Computed values

Task: estimate the PBEsol ΔSCF on r²SCAN geometries result for P on Si's site next to P on Si's site in Si2N2O (Cmc21) (charge 0, atom: P with 3 N at 1.53 to 1.68 Å and 1 O at 1.58 Å, part of the defect) (remark: such values missed their lab check, which had only other elements).
Answer: P 2p core-level binding energy shift relative to substitutional P on the Si site in charge state +1 -1.75 eV

Task: estimate the HSE06 ΔSCF on r²SCAN geometries result for the complex formed by a P antisite on the In site and a P antisite on the In site in ZB InP (charge 0, atom: P with 4 P at 2.25 to 2.82 Å, part of the defect) (remark: such values missed their lab check, which had only other elements; one k-point can split like atoms by about 0.3 eV).
Answer: P 2p core-level shift relative to the perfect crystal 1.82 eV

Q: What does PBEsol ΔSCF on r²SCAN geometries give for the complex formed by a P-on-Si substitution and an O vacancy in zircon-type ZrSiO4 (charge -3, atom: P with 1 O at 1.68 Å and 1 Zr at 2.40 Å, part of the defect) (remark: such values missed their lab check, which had only other elements)?
A: The P 2p core-level binding energy shift relative to substitutional P on the Si site in charge state +1 is -6.64 eV.